Within MACE-MPA-0 (machine-learned potential), Mg2CdO3 (C2/c) is found to have a B0 of 135 GPa.
CsInF3 (R-3) was studied in r2SCAN meta-GGA, where its B0 equals 38 GPa.
Within DFT (PBEsol), Rb2RuCl4Br2 (I4/mmm) is found to have a B0 of 14 GPa.
Within SevenNet-l3i5+D3(BJ) (machine-learned potential), PdSnS4 (P-1) is found to have a B0 of 51 GPa.
Mg3RuRh2Sn3 (P-62m) was studied in DFT (PBEsol), where its B0 equals 115 GPa.
Y3ScTe8 (C2) was studied in PET-MAD-S 1.6 (machine-learned potential), where its B0 equals 39 GPa.
MnFe8 (I4/mmm) was studied in DFT (PBEsol), where its B0 equals 230 GPa.
Within PET-OMat-S (machine-learned potential), Hf4NbVGe4 (P4/m) is found to have a B0 of 148 GPa.
Zr4Ti4CuAg3 (Cm) was studied in PET-OMat-S (machine-learned potential), where its B0 equals 102 GPa.
Al3PAsSb (C222) was studied in DFT (PBEsol), where its B0 equals 69 GPa.
Within PET-OMat-S (machine-learned potential), Zr12PdIn3 (P4/mmm) is found to have a B0 of 92 GPa.
Al3GaS2Se4 (P1) was studied in DFT (PBEsol) (remark: doubtful: it relaxed to a cell whose proportions differ from the given one's by over 8%), where its B0 equals 32 GPa.
Hf2S (P-3m1) was studied in PET-MAD-S 1.6 (machine-learned potential), where its B0 equals 121 GPa.
Ir3Cu (P4/mmm) was studied in SOGGA, where its B0 equals 321 GPa.
Within DFT (PBEsol), Cs2Ga2AsPO (Cm) is found to have a B0 of 32 GPa.
HfZrAl (P63/mmc) was studied in PET-OMAD-S (machine-learned potential), where its B0 equals 106 GPa.
Within PET-OMat-S+D3(BJ) (machine-learned potential), InGa7Al2As2Sb8 (Pm) is found to have a B0 of 51 GPa.
Ba2Au3Zn4Ge (P-4m2) was studied in DFT (PBEsol), where its B0 equals 66 GPa.
YPdAs (P63mc) was studied in SevenNet-0 (machine-learned potential), where its B0 equals 88 GPa.
Within SevenNet-0 (machine-learned potential), Zr4NbZn3 (P4/mmm) (remark: doubtful: it relaxed to a cell whose proportions differ from the given one's by over 8%) is found to have a B0 of 98 GPa.
Fe3CoNi3 (R3m) was studied in MEAM (force field), where its B0 equals 190 GPa.
Within HSE06 hybrid DFT, TiIr2Al8 (Immm) is found to have a B0 of 143 GPa.
KRbCd2Ir2Cl12 (C2) was studied in PET-OMAD-S (machine-learned potential), where its B0 equals 18 GPa.
Within DFT (PBEsol), HfNb2Mo8 (C2/m) is found to have a B0 of 241 GPa.